Q: What does DFT-r2SCAN give for a neutral Zr-on-Co antisite in ZrCoCu4 (F-43m) (24-atom cell)?
A: The average outward displacement of the defect's nearest neighbors is 0.036 Å and the max. displacement of host atoms is 0.137 Å.

Q: What does DFT-r2SCAN give for the V(B) (q = 0) defect in cubic calcium rhodium boride Ca₂Rh₆B (Fm3̄m, #225) (36-atom host supercell)?
A: The average outward displacement of the defect's nearest neighbors is -0.114 Å and the max. displacement of host atoms is 0.114 Å.